First-principles data

Formula	Space group	Case	Theory	Adsorption energy of N by a learned potential, which relaxed the structure [eV]
YNiGa2	Cmcm	(010) surface	learned potential, on a structure that it relaxed and DFT didn't	-0.84
ThIr3B2(10-11) surface	P6/mmm	-	PET-MAD, on a structure that it relaxed and DFT didn't	-2.59